Calculated properties

Ca4Pd4ZnHg (space group C2/m) by PET-OMat-S (machine-learned potential) → cell volume per atom 23 Å3/atom
MgScAlO4 (space group Imma) by rigid-ion Morse (force field) → cell volume per atom 11 Å3/atom